crystal  case  theory  mean electron effective mass [m_e]
cristobalite-like BPO4  +2% biaxial strain parallel to (100)  DFT (r2SCAN)  0.56